Computed values

crystal  symmetry  functional  remark  energy of mixing ΔE_mix (reference states: Sn2SiSe3S and Sn2SiTe3S, both in space group Cm) [meV per atom]
Sn2SiTeSe2S  Cm, No. 8  RPA@r2SCAN  doubtful: the cell and its end members may not have kept one structure  -14.72